Calculations on Ga4La3Zn4 [Immm] with r²SCAN yield a small-sphere absorption in water over the 400–700 nm range of 16 μm²/μm³ and a small-sphere absorption in water over the 700–1350 nm range of 6.7 μm²/μm³.
With r2SCAN with spin–orbit coupling, we obtain for 2-MnP4 a r2SCAN+SOC band gap of 0.63 eV. In experiments on MnP4 (monoclinic 8-layer (8L), C2/c), the band gap is 0.28 eV (single crystal, thermal gap, twice the resistivity activation energy, resistivity vs temperature).
Calculations on Ca2CuAlO5 [Ima2] with r²SCAN yield a ρλ product along the least favorable axis of 817 ×10⁻¹⁶ Ω m².
With r²SCAN, we obtain for NbGaSi [Cmcm] a closest Si–Si contact distance of 2.44 angstrom, a closest Ga–Ga contact distance of 2.56 angstrom and a closest Nb–Si contact distance of 2.62 angstrom.